α-BaZn2As2 [Pnma] / r²SCAN / band gap pressure coefficient: -36.7 meV/GPa / calculated derivative of the band gap with respect to ln V: 2.16 eV / calculated change in the smallest direct energy gap per unit volumetric strain: 2.16 eV / bulk modulus −V(∂P/∂V): 58.8 GPa